DFT results

LiMgSb (110) surface (space group No. 216); r2SCAN+rVV10; ionisation energy: 4.62 eV